Computed values

Task: estimate the AM05 result for Zr2TiNbN4 (space group Pmmm).
Answer: E_form -1.82 eV/atom

Q: What does MACE-MPA-0 (machine-learned potential) give for Mg1 O8 W2 Zn1 (space group P2, no. 3) (under biaxial strain of +2% in the (001) plane, other dimensions fixed)?
A: The strain energy is 7.648 meV per atom and the average of the two in-plane principal stresses (tension taken as positive) is 4.915 GPa.

Q: What does MACE-MPA-0 (machine-learned potential) give for Hf1 Si2 Ta1 (space group Pmmn, no. 59)?
A: The lowest ω_opt(Γ) (< 0 if imaginary) is -48.54 cm⁻¹.

Q: What does PBE give for orthorhombic chromium vanadate (space group Cmcm, no. 63) (remark: not the ground state)?
A: The magnetic moment per atom is 0.50 μB/atom.

Q: What does PBE give for beta-NaFeO2-type magnesium silicon nitride?
A: The mean atomic volume is 10.9 Å^3/atom.

Q: What does r2SCAN+D3(BJ) give for Br6 Cs2 Hg1 Pb1 (space group P4/mmm, no. 123) (remark: doubtful: it includes the strain energy of another functional's geometry)?
A: The E_form is -1.49 eV/atom.

Q: What does r2SCAN+rVV10 give for Mo3 Se8 W1 (space group Pmm2, no. 25) (remark: doubtful: it includes the strain energy of another functional's geometry)?
A: The E_form is -0.71 eV/atom.

Task: estimate the PET-OMAD-S (machine-learned potential) result for Cs2 I2 Ni3 P2 (space group Fmm2, no. 42) (-0.5% biaxial strain parallel to (100)).
Answer: mean atomic volume 28.2 Å^3/atom

Q: What does PBEsol give for Ba2 In1 Sb1 Se5 (space group Cmc21, no. 36) (+0.75% [001] uniaxial strain)?
A: The longest In bond length in the first coordination shell is 2.669 Å and the average transverse strain is -0.251 %.

Task: estimate the HSE06@PBE result for K1 Li1 O6 Ta2 (space group R3, no. 146) (under biaxial strain of +2.4% in the (0001) plane, other dimensions fixed).
Answer: theoretical bandgap 4.57 eV

Q: What does PBE+U give for Cd2 O4 V1 (space group P4322, no. 95)?
A: The mean atomic volume is 13.4 Å^3/atom.

Task: estimate the GFN1-xTB (tight binding) result for Mo3 S4 Se4 W1 (space group Pm, no. 6) (-3% biaxial strain parallel to (001)) (remark: doubtful: it relaxed to a cell whose proportions differ from the given one's by over 8%).
Answer: electron band mass 0.71 m_e